Within r2SCAN, Ba2Al2O5 in Imma is found to have a mean Bader basin volume (Ba) of 21.4 Å³, a mean Bader basin volume (Al) of 3.7 Å³ and a mean Bader basin volume (O) of 14.4 Å³. Na5Al(PO4)2F2 in P-3, no. 147 was studied in HSE06, where its calculated least direct gap equals 6.68 eV and its calculated band gap with spin-orbit coupling equals 6.68 eV. La3NiAu in C2/m was studied in r2SCAN, where its electrons per atom (filled shells, Au 5d) equals 9.5 and its band centre from the Fermi level (filled shells, Au 5d) equals -4.91 eV. Fr2NaBiBr6 in Fm-3m was studied in HSE06, where its calculated band gap equals 3.86 eV. Within r2SCAN+rVV10, C18H16BrN in P-1, no. 2 is found to have a bulk modulus of 11 GPa. Ta4NbMo3 in Pmmm was studied in r2SCAN, where its unscreened plasma energy of free electrons equals 6.92 eV, its least unscreened plasma energy over polarisations equals 6.27 eV, its lowest plasmon equals 14.64 eV, its plasmonic quality −ε1/ε2 at 633 nm equals 0.18, its sunlight absorbed by an opaque piece equals 33 % and its daylight through a 10 nm film equals 26 %. Within r2SCAN+U, Sr2Co(BO3)2 in C2/m is found to have an elastic constant (C46) of 9.4 GPa. RbK3Pt2As2 in Pm, no. 6 was studied in r2SCAN+rVV10, where its states at Fermi level with spin-orbit coupling equals 0.33 per eV per atom.